r2SCAN meta-GGA predicts that an O vacancy holding two H (charge +2) in InGaZnO₄ (amorphous, low density, 5.24 g/cm³) (remark: not checked against measurements; a learned potential made the glass; with the core hole its sign may differ; some sites include a lasting rearrangement of the glass) has a 1σ dispersion of the initial-state O 1s binding energy shift among 8 sites, averaged per site over O within 4 Å of the defect excluding hydroxyls, relative to the same atoms without the defect of 0.10 eV.